Calculated properties

| Formula | Space group | System | Functional | Calculated bandgap energy [eV] |
|---|---|---|---|---|
| AlW3 | P4/mmm, no. 123 | - | DFT (r2SCAN) | 0.00 |
| Zr3PbO8 | C222, no. 21 | - | hybrid DFT (HSE06) | 4.44 |
| Al3InSe4 | Pm-3m | +1.6% uniaxial strain along [110] | hybrid DFT (HSE06) | 0.00 |
| MnZn3Te4 | P-42m, no. 111 | +1.6% (110) biaxial strain, out-of-plane dimension fixed | DFT-LDA | 0.98 |
| NaKInGaF6 | F-43m | +1.5% shear strain between [001] and [110] | hybrid DFT (HSE06) | 5.13 |
| BeZn5SSe5 | Pm, no. 6 | - | hybrid DFT (HSE06) | 2.77 |
| CsNa2RhCl6 | R-3, no. 148 | at 8 GPa | MN12-SX | 4.23 |
| LiBiS2 | R-3m | -0.75% biaxial strain in the (0001) plane | GW (G₀W₀@PBE) | 2.02 |